Calculated properties

At the PBEsol on r²SCAN+rVV10 geometries level, a freestanding (0001)-oriented film of wurtzite AlN (P63mc, 7 cation layers thick) (2×2 lateral cell, 3 adsorbed OH⁻ on the positive polar face and 3 H⁺ on the negative one, 1 Lu on Al sites per 33 Å² in the first cation layer of the negative face) (remark: the same calculation in r2SCAN+rVV10 missed its lab check) shows a segregation energy from the film's middle (negative if favorable) of 0.100 eV per Lu.

At the r²SCAN + transition-state theory with a kT/h prefactor level, a regular O atom near the interface of SiO2 on the polar faces of 4H-SiC (2.5 Å into the amorphous SiO2 from interface 2, the C face, (000-1), of 4H-SiC against SiO2, total charge +1, reaction: H in a bond of the channel → H on the interface's O) (remark: one path at one site in one model; the bonds that change differ from those named; may include a change elsewhere in the stack; not checked against measurements) shows a log10 of the zero-point-corrected forward rate per second (at 125 °C) of -5.4, a log10 of the zero-point-corrected forward rate per second (at 400 °C) of 2.3, a log10 of the zero-point-corrected reverse rate per second (at 125 °C) of -7.8 and a log10 of the zero-point-corrected reverse rate per second (at 400 °C) of 0.9.

According to TASK on r²SCAN geometries, Sn-doped AlAs (F-43m, 6.8×10²⁰ cm⁻³, 3.12% of Al sites substituted) (neutral dopants arranged periodically, fixed undoped r2SCAN cell, without spin-orbit interaction) (remark: not checked against measurements; dopant states pin the Fermi level, so the carrier count is an estimate) has a mean energy of the majority-spin Sn s level in the conduction band (above the valence band edge) of 2.45 eV, a bottom of the majority-spin Sn s level in the conduction band (above the valence band edge) of 2.23 eV, a top of the majority-spin Sn s level in the conduction band (above the valence band edge) of 2.52 eV, a filling of the majority-spin Sn s level in the conduction band of 79 % and a share on Sn of the majority-spin Sn s level in the conduction band of 31 %.

At the r²SCAN level, a Zn atom (neighbours O at 1.87, 1.94, 2.00 and 2.04 Å; nearest metal Ga at 3.04 Å) in amorphous ternary oxide containing gallium and zinc in a mole ratio of 2 to 1 (quenched sample no. 6, free of defects) (remark: not checked against measurements; a learned potential made the glass) shows an initial-state Zn 1s binding-energy shift (relative to its element's mean in the defect-free film) of -0.21 eV.